With HSE, we obtain for the (100) surface of PbCdS2 in Pmn21 (5.8 Å film) an ionisation energy of 5.38 eV.
With GGA-PBE, we obtain for the (001) surface of scheelite-type zirconium germanate (7.9 Å film) an ionisation energy of 7.49 eV.
With HSE06@PBE, we obtain for the (010) surface of AlBN2 in Pmc21 (15.0 Å film) an ionisation energy of 6.13 eV.
Calculations on a 2D form of W2MoS6 in Cm (2 layers) with WC (remark: doubtful) yield an ionisation energy of 5.34 eV.
With GGA-PBEsol, we obtain for the (11-20) surface of Cd2SSe in P3m1 (10.5 Å film) an ionisation energy of 5.86 eV.
With GGA-PBE, we obtain for the (11-20) surface of ordered In0.5Al0.5N in P3m1 (5.0 Å film) an ionisation energy of 5.09 eV.
Calculations on a sheet of BiSbSe3 in R3m (2 layers) with PBE+D3 (remark: doubtful) yield an ionisation energy of 5.41 eV.
With GGA-PBE, we obtain for the (11-20) surface of ordered PbS0.75Se0.25 in R-3m (10.7 Å film) an ionisation energy of 4.45 eV.
With HSE06@PBE, we obtain for a 2D form of bismuth sulfide in R-3m (1 layer) an ionisation energy of 6.80 eV.
With LDA, we obtain for O at the F position (1-fold site) in a sheet of vanadium tetrafluoride (12.5% O) (remark: doubtful) an ionisation energy of 7.68 eV.
With GGA-PBEsol, we obtain for the (100) surface of CuBiOTe in P4/nmm (8.0 Å film) an ionisation energy of 3.81 eV.
Calculations on a sheet of BiSb3O4Br4 with WC (remark: doubtful) yield an ionisation energy of 6.64 eV.